{"formula": "Na2CaSiO4 (sodium calcium orthosilicate)", "sg": "I-42m, tetragonal", "xc": "r²SCAN", "formation energy [eV/atom]": -2.67}
{"formula": "AlC2Cr4Ga", "sg": "P-6m2, hexagonal", "xc": "GGA-PBEsol", "formation energy [eV/atom]": -0.22}
{"formula": "C2MgY2", "sg": "P-6m2, hexagonal", "xc": "r²SCAN", "formation energy [eV/atom]": 0.05}
{"formula": "BeTe4Zn3", "sg": "P3m1, trigonal", "xc": "PBEsol+D3(BJ)", "formation energy [eV/atom]": -0.29}
{"formula": "IrPtS2Te2", "sg": "Cm, monoclinic", "xc": "LDA", "formation energy [eV/atom]": -0.34}
{"formula": "NbO6Pb2Ru", "sg": "P4/mmm, tetragonal", "xc": "GGA-PBE", "formation energy [eV/atom]": -1.57}
{"formula": "Au3Ni3Sn2", "sg": "Pmm2, orthorhombic", "xc": "r²SCAN", "remark": "doubtful: it includes the strain energy of another functional's geometry", "formation energy [eV/atom]": 0.04}
{"formula": "TaRhIrCo", "sg": "Pmmm", "xc": "r²SCAN", "remark": "doubtful: it includes the strain energy of another functional's geometry", "formation energy [eV/atom]": -0.48}
{"formula": "Bi4CaFe2Sr", "sg": "P4mm, tetragonal", "xc": "rSCAN", "remark": "not the ground state; doubtful: it includes the strain energy of another functional's geometry", "formation energy [eV/atom]": -0.24}
{"formula": "Cs2TlLaCl6", "sg": "Fm-3m", "xc": "RPBE", "formation energy [eV/atom]": -2.23}
{"formula": "orthorhombic thulium cobaltite", "xc": "PBE+U", "formation energy [eV/atom]": -2.69}
{"formula": "Hf4Zr2NbN7", "sg": "C2/m", "xc": "LDA", "remark": "doubtful: it includes the strain energy of another functional's geometry", "formation energy [eV/atom]": -2.11}
{"formula": "rhombohedral lanthanum gallate", "xc": "SevenNet-0 (machine-learned potential)", "formation energy [eV/atom]": -2.71}
{"formula": "MoCoIr", "sg": "Imma", "xc": "GGA-PBEsol", "formation energy [eV/atom]": 0.02}
{"formula": "CoMnNi5Pt", "sg": "Pmmm, orthorhombic", "xc": "GGA-PBE", "formation energy [eV/atom]": -0.07}
{"formula": "B2CMn2Tm", "sg": "I4/mmm, tetragonal", "xc": "SevenNet-l3i5 (machine-learned potential)", "remark": "doubtful: it relaxed to a cell whose proportions differ from the given one's by over 8%", "formation energy [eV/atom]": -0.36}